First-principles data

Crystal; Symmetry; Theory; Result
Nd2Pd3Sb4; P63/mcm; r2SCAN+rVV10; average volume per atom 24.1 Å³/atom
CuBSeS(010) surface; Cc; r²SCAN; E_vac − E_VBM 5.35 eV